Q: What does HSE06 hybrid DFT give for wurtzite GaN with Sb on 8.33% of the cation sites (stress-free, one quasi-random Ga44Sb4N48 cell) (remark: not checked against measurements)?
A: The ε11^S (static, ⊥ c) is 11.52 and the ε∥(0) for E ∥ c at fixed strain is 12.69.